Lu2Au2In (100) surface (P4/mbm), slab thickness = 7.7 Å
functional: HISS
computed band gap: 0.0 eV

Sr5CaSeTe5 (Cm)
functional: DFT (PBEsol)
volume: 34 Å³/atom

Zn4Ga6AlIn5 (C2/m)
functional: DFT (r2SCAN)
formation energy: 0.1 eV/atom

Hf3S2Se2Te2 (C2), two-dimensional (2D) nanosheet, 2-layer stack
functional: HSE12s
computed smallest direct gap: 1.607 eV

AuCu5Sn6 (R-3), As_Sn, 1 in every 12 substituted
functional: r²SCAN+SOC
remark: doubtful: it includes the strain energy of another functional's geometry
substitution energy: 0.3 eV

orthorhombic perovskite CaVO3
functional: PET-OMat-S (machine-learned potential)
volume: 11 Å³/atom

Mg2In4Ga (P1), Si substituting for In (site 8 of 8), 1 in 16
functional: DFT (PBEsol)
density of states within about 0.4 eV of the Fermi level: 0.414 states/eV per atom

MgZn7SeTe7 (Cm), neutral V_Zn (site 1 of 7), relative to the pure elements, supercell of 32 atoms
functional: PET-OMat-S (machine-learned potential)
formation energy: 2.1 eV

LiBa4Ta3O12 (Im-3m), neutral V_Ba, periodic cell with 40 atoms
functional: HLE16
net spin moment of the cell: 2 μB
largest spin moment on one atom: 0.184 μB

Mg2Rh2Al (100) surface (P4/mbm), slab thickness = 12.6 Å
functional: DFT (PBEsol)
density of states within about 0.2 eV of the Fermi level: 0.422 states/eV per atom

double perovskite Ba2ZnReO6, La_Ba, 1 in every 8 substituted
functional: DFT (r2SCAN)
lattice constant a: 8.077 Å
mean distance from the doped site to its 12 nearest neighbours: 2.763 Å
change in volume per atom: -0.867 %

Sr2CaAg3 (11-20) surface (P-3m1), slab thickness = 8.0 Å
functional: DFT (PBEsol)
surface energy: 0.6 J/m2

CaMg5Se6 (010) surface (C2/m), slab thickness = 17.6 Å
functional: PET-MAD-S 1.6 (machine-learned potential)
surface energy: 0.9 J/m2

GaTe (R-3m)
functional: MVS
computed band gap: 1.1 eV
lab value: GaTe (layered, C2/m): band gap 1.66 eV (300 K)

BaZn2AlGa4 (Immm)
functional: PET-MAD-S 1.6 (machine-learned potential)
formation energy: -0.3 eV/atom

Ta2Nb3C2N3 (P3m1)
functional: r²SCAN+SOC
density of states within about 0.4 eV of the Fermi level: 0.431 states/eV per atom